First-principles data

SrCa2Nb3O9 [P-3m1] by MACE-MPA-0 (machine-learned potential) (remark: doubtful: the cell and its end members may not have kept one structure) => mixing energy relative to SrNbO3 and CaNbO3 in the Pm-3m structure -3.904 meV atom⁻¹